Calculated properties

BeNaAs (P6_3/mmc) by the RPA on a second structure type (on r²SCAN's orbitals) => ΔE_RPA (half-Heusler) 306 meV atom⁻¹, absolute value of the energy difference ΔE with respect to the half-Heusler (C1_b) polymorph in the random-phase approximation 306 meV atom⁻¹
PdRhSb (P4/nmm) by the RPA on a second structure type (on r²SCAN's orbitals) => ΔE_RPA (half-Heusler) 159 meV atom⁻¹